| Formula | Symmetry | Case | Functional | Eg used (HSE06+SOC) [eV] |
|---|---|---|---|---|
| Rb2CuScCl6 | Fm-3m | temperature: 300, bands: hse06, carriers: electrons, doping: 19 | r²SCAN's bands fitted to HSE06's (with spin-orbit coupling) | 3.72 |
| Pd3SnO8 | P2 | - | r²SCAN's bands fitted to HSE06's (with spin-orbit coupling) | 1.50 |
| RaTe3 | P-42_1m | temperature: 600, bands: hse06, carriers: holes, doping: 19 | r²SCAN's bands fitted to HSE06's (with spin-orbit coupling) | 1.40 |
| CdTe2 | Pbca | temperature: 600, bands: hse06, carriers: electrons, doping: 19 | r²SCAN's bands fitted to HSE06's (with spin-orbit coupling) | 0.94 |
| CdGeO3 perovskite | Pnma | temperature: 300, bands: hse06, carriers: electrons, doping: 19 | r²SCAN's bands fitted to HSE06's (with spin-orbit coupling) | 2.94 |
| ReTeS | F-43m | temperature: 600, bands: hse06, carriers: holes, doping: 19 | r²SCAN's bands fitted to HSE06's (with spin-orbit coupling) | 0.46 |
| Cu2Pd2O3 | I4_1/amd | temperature: 900, bands: hse06, carriers: electrons, doping: 19 | r²SCAN's bands fitted to HSE06's (with spin-orbit coupling) | 1.34 |
| SnAs2 | Pbam | temperature: 300, bands: hse06, carriers: electrons, doping: 19 | r²SCAN's bands fitted to HSE06's (with spin-orbit coupling) | 0.88 |